Calculated properties

Within r2SCAN+rVV10 on rescaled PBEsol geometries, the [1-10] step on the (110) surface of NiAl (space group Pm-3m, No. 221) (stepped (5 5 -1) surface, terraces 14.3 Å across, non-reconstructed one-layer step, edge termination of second-lowest PBEsol formation energy with chemical potentials halfway between their limits, most undercoordinated atom Ni (7 neighbors), depleted in Al by 0.5 atoms per repeat length relative to bulk and terraces) (remark: this method missed its lab check) is found to have an E_step per period (μ halfway between the pure-element limits) of 971 meV, a step formation energy β per unit length (chemical potentials halfway between the elemental limits) of 240.4 meV/Å, a step energy per repeat unit under Ni-rich conditions (Δμ_Ni = 0 relative to elemental Ni) of 627 meV and a step energy per repeat unit under Al-rich conditions (Δμ_Al = 0 relative to elemental Al) of 1316 meV.